trigonal Hf$_{6}$CO (P-31c) by r²SCAN → volume 17.6 Å³ per atom
cubic nickel(II) sulfide (Fm-3m) by r²SCAN → bulk modulus B 41 GPa; vs measured: NiS (NiAs type, P63/mmc): bulk modulus = 156 GPa (isothermal, powder XRD)
monoclinic ordered Sr$_{0.75}$Ca$_{0.25}$B$_{2}$O$_{4}$ (P2) by r2SCAN, of the electrons alone, at long wavelengths → birefringence Δn 0.139, index of refraction (n) 1.631
rhombohedral ordered Sr$_{0.5}$Ca$_{1.5}$Al$_{3}$O$_{6}$ (R3m) by r2SCAN, at 300 K with vibrations → V(300 K) from r2SCAN with phonon contributions 17.09 Å³ per atom
hexagonal BeAcSi(10-13) slab (P6$_{3}$/mmc) by r²SCAN → E$_{vac}$ − E$_{F}$ 3.03 eV
trigonal ordered W$_{0.5}$Mo$_{0.5}$Se$_{0.5}$S$_{1.5}$ (P3m1) by HSE → calculated direct band gap 1.06 eV
trigonal V$_{2}$TiO$_{3}$ (P-3m1) by r²SCAN → bulk modulus B 195 GPa
Bi2SnS4 (Pnma) by r²SCAN → calculated band gap 1.02 eV; vs measured: Bi2SnS4 (hexagonal): band gap = 0.54 eV
beta-FeB (Pnma) by r2SCAN, quasi-harmonic to first order → r²SCAN orientation-averaged coefficient of linear thermal expansion at room temperature 7.4 ×10⁻⁶ K⁻¹, average linear thermal expansion coefficient from 300 to 1000 K calculated with r2SCAN 8.9 ×10⁻⁶ K⁻¹, thermodynamic Gruneisen parameter γ$_{th}$ at room temperature from the r2SCAN meta-GGA 1.37, isochoric temperature derivative of pressure at room temperature from r2SCAN 5.07 MPa/K; vs measured: linear thermal expansion coefficient = 9.5 10⁻⁶/K (approximate, up to about 100 C)
cubic Hg$_{3}$TeO$_{6}$ (Ia-3d) by r2SCAN+rVV10 → bulk modulus B 87 GPa
tetragonal lithium aluminum oxide (I4$_{1}$/amd) by r²SCAN → net spin moment 0.00 Bohr magnetons per atom
triclinic WSn$_{4}$O$_{11}$ (P-1) by GGA-PBEsol → volume 12.1 Å³ per atom
monoclinic gallium niobate (P2$_{1}$/c) by r²SCAN → E$_{form}$ -2.50 eV/atom
K8Pr6Se3S12 (P2) by r2SCAN+rVV10 → E$_{form}$ -1.92 eV/atom
monoclinic Al$_{4}$Ga$_{3}$TlI$_{16}$ (P2) by r²SCAN → volume 42.2 Å³ per atom
monoclinic Hg$_{3}$Sr$_{3}$Sb$_{4}$ (P2/m) by HSE (remark: without spin-orbit coupling) → calculated band gap 0.00 eV
hexagonal manganese bismuth (P6$_{3}$/mmc) by r²SCAN → maximum local magnetic moment 4.22 μ_B, μ_0M_s 0.96 T, absolute DOS spin polarization at E$_{F}$ 69 %, ferromagnetic stabilization energy relative to the lowest competing magnetic order 99 meV per magnetic atom; vs measured: MnBi (hexagonal, P63/mmc): saturation magnetisation = 0.779 T; MnBi (low-temperature phase, NiAs type, P63/mmc): ordered moment = 4 μB (for Mn, 10 K, neutron diffraction)
LiCuAl4 (P4/mmm) by r²SCAN → net spin moment 0.00 Bohr magnetons per atom
orthorhombic In$_{2}$Ca$_{5}$P$_{6}$ (Pbam) by r²SCAN → calculated direct band gap 0.79 eV
tetragonal chromium dioxide (I4/m) by r²SCAN → E$_{form}$ -2.10 eV/atom; vs measured: CrO2 (P42/mnm): formation enthalpy = -590 kJ/mol (298 K)
KNbMo2Si6N12 (R32) by r²SCAN → density ρ 4.15 g/cm³, ΔE vs. competing phases -31 meV per atom, cohesive energy E$_{c}$ 5.89 eV/atom
zincblende mercury(II) oxide by r2SCAN+rVV10 → E$_{form}$ -0.25 eV/atom; vs measured: HgO (Pnma): formation enthalpy = -21.62 kcal/mol (yellow form)
SrCuGa3 (I4mm) by LDA → E$_{form}$ -0.43 eV/atom
rhombohedral Ga$_{7}$N$_{6}$ (R3m) by r²SCAN → volume 11.9 Å³ per atom
rhombohedral YLuAsTe (R3m), spin-orbit: if heavy by Ziman's formula (on r2SCAN's electron-phonon coupling, with PBEsol's spin-orbit correction) → d ln ρ$_{e}$-ph/dT at room temperature (r2SCAN, SOC-corrected where applicable) 0.353 % per K
tetragonal tungsten(VI) oxide (P4/nmm), element: O, site: O1 by the Bethe-Salpeter equation for an X-ray absorption spectrum (on r2SCAN's bands) (remark: at one of O's 2 sites) → Bethe–Salpeter O 1s photoabsorption cross section at the lowest-energy peak 2.76 Mb
trigonal Bi$_{4}$Te (P-3m1) by GGA-PBEsol → density ρ 9.39 g/cm³, ΔE vs. competing phases 5 meV per atom, DOS(E$_{F}$) 0.058 per eV per atom
La2ScGaO6 (P21/c) by HSE → calculated band gap 6.15 eV
tetragonal Ga$_{2}$ZnSiSb$_{4}$ (I-42m), carriers: both by a model fitted to full electron-phonon transport (PBEsol, on bands fitted to HSE06's, with spin-orbit coupling) → optimal orientation-averaged p-type S²σ from a model fitted to full e-ph matrix elements 42 μW/(cm K²)
orthorhombic Sc$_{4}$As$_{3}$Te (Cmmm) by r²SCAN → G 58 GPa, Young's modulus (Y) 142 GPa
B3 beryllium selenide(110) slab by r²SCAN → ionization potential 6.22 eV
orthorhombic ordered W$_{0.5}$Mo$_{0.5}$ (Cmmm) by r²SCAN → bulk modulus B 297 GPa